First-principles data

| Formula | System | Theory | Remark | Common logarithm of the reaction probability per surface collision from the gas phase at 300 °C, layer blocking not included |
|---|---|---|---|---|
| the reaction Mo(CH2CHCH2)Cp(CO)2* → MoCp(CO)2* + CH2CHCH2* on Mo(110) precovered with 1.7 (Cp) per nm² | 1.75 nm² cell | harmonic transition-state theory on rev-vdW-DF2 | this method missed its lab check on clean surfaces' barriers; no saddle, as the path falls straight to the products; may be too fast, as any rise to the separated fragments isn't counted | 0.0 |